First-principles data

formula & space group & system & method & result \\
\hline
La3CuO & Pnma & spin-orbit: if heavy & DFT-r2SCAN & r2SCAN resistivity of a square wire of width 8 nm at 300 K, including any spin-orbit correction 151.6 μΩ·cm \\
rock salt ZrC & Fm3̄m, No. 225 & spin-orbit: if heavy & DFT-r2SCAN & r2SCAN resistivity of a square wire of width 8 nm at 300 K, including any spin-orbit correction 46.4 μΩ·cm \\
Sc4AlB6 & Cmmm & spin-orbit: if heavy & DFT-r2SCAN & r2SCAN resistivity of a square wire of width 8 nm at 300 K, including any spin-orbit correction 22.6 μΩ·cm \\
C49 ZrSi₂ & - & spin-orbit: if heavy & DFT-r2SCAN & r2SCAN resistivity of a square wire of width 8 nm at 300 K, including any spin-orbit correction 32.0 μΩ·cm \\
MgZr₂N₃ & Immm, No. 71 & spin-orbit: if heavy & DFT-r2SCAN & r2SCAN resistivity of a square wire of width 8 nm at 300 K, including any spin-orbit correction 32.4 μΩ·cm \\
Sc₂SiBSe & R3m, No. 160 & spin-orbit: if heavy & DFT-r2SCAN & r2SCAN resistivity of a square wire of width 8 nm at 300 K, including any spin-orbit correction 24.4 μΩ·cm \\
Sc₅Ge₃ & P6₃/mcm, No. 193 & - & DFT-r2SCAN & r2SCAN resistivity of a square wire of width 8 nm at 300 K, including any spin-orbit correction 111.2 μΩ·cm; r2SCAN Drude scattering time τ of electrons at 300 K, including any SOC correction 19.4 fs; electrical resistivity due to phonon scattering at 77 K in the Ziman approximation, using r2SCAN with any correction for spin-orbit interaction 11.21 μΩ·cm; Drude plasma energy at the r2SCAN level, with any correction for the spin-orbit interaction 1.71 eV; phonon-limited TCR at 300 K (r2SCAN, including any SOC correction) 0.376 % per K; ratio of worst-direction to best-direction resistivity in r2SCAN, after any SOC correction 1.03 \\
ZrNb₃N₄ & P6̄m2, No. 187 & spin-orbit: if heavy & DFT-r2SCAN & r2SCAN resistivity of a square wire of width 8 nm at 300 K, including any spin-orbit correction 41.3 μΩ·cm \\
hexagonal VB₂ & - & spin-orbit: if heavy & DFT-r2SCAN & r2SCAN resistivity of a square wire of width 8 nm at 300 K, including any spin-orbit correction 13.8 μΩ·cm \\
Li3Pd4Be16Al & R3m & - & DFT-r2SCAN & r2SCAN resistivity of a square wire of width 8 nm at 300 K, including any spin-orbit correction 41.8 μΩ·cm; r2SCAN Drude scattering time τ of electrons at 300 K, including any SOC correction 19.7 fs; electrical resistivity due to phonon scattering at 77 K in the Ziman approximation, using r2SCAN with any correction for spin-orbit interaction 0.99 μΩ·cm; Drude plasma energy at the r2SCAN level, with any correction for the spin-orbit interaction 3.74 eV; temperature coefficient of resistivity (TCR) due to electron-phonon scattering at 300 K 0.497 % per K; ratio of worst-direction to best-direction resistivity in r2SCAN, after any SOC correction 1.04 \\
Ca₃MgPd₂Ag & Cmcm, No. 63 & spin-orbit: if heavy & DFT-r2SCAN & r2SCAN resistivity of a square wire of width 8 nm at 300 K, including any spin-orbit correction 24.6 μΩ·cm \\
Sc₃CdO & Pm3̄m, No. 221 & spin-orbit: if heavy & DFT-r2SCAN & r2SCAN resistivity of a square wire of width 8 nm at 300 K, including any spin-orbit correction 36.4 μΩ·cm \\
Ti₃N & R3̄c, No. 167 & spin-orbit: if heavy & DFT-r2SCAN & r2SCAN resistivity of a square wire of width 8 nm at 300 K, including any spin-orbit correction 62.5 μΩ·cm \\
ScTiRu2 & P4/mmm & spin-orbit: if heavy & DFT-r2SCAN & r2SCAN resistivity of a square wire of width 8 nm at 300 K, including any spin-orbit correction 14.9 μΩ·cm \\
Ru₄Si₃ & I4/mmm, No. 139 & spin-orbit: if heavy & DFT-r2SCAN & r2SCAN resistivity of a square wire of width 8 nm at 300 K, including any spin-orbit correction 26.6 μΩ·cm \\
V2AlC MAX phase & P63/mmc & spin-orbit: if heavy & DFT-r2SCAN & r2SCAN resistivity of a square wire of width 8 nm at 300 K, including any spin-orbit correction 22.0 μΩ·cm \\